Calculated properties

Within rev-vdW-DF2, TiBr on Si-precovered (8.8 nm⁻²), Si-terminated C54-TiSi$_2$(111) (1.36 nm² cell) is found to have a closest Ti(ads)–Si(surf) contact of 2.46 Å, a d$_{min}$(Ti_ads-Ti_surf) of 3.20 Å and a r(Ti–Br) within the adsorbate of 2.37 Å.